Crystal  Space group  System  Theory  Result
Bi3Sb3Se4Te5  Cm  sheet, 2 layers  PBE+D3(BJ)  calculated minimum direct band gap 0.475 eV
tungsten molybdenum silicide WMoSi4  #12  (110)-oriented surface, 8.9 Å thick  GGA-PBE  surface energy per unit area 2.18 J/m^2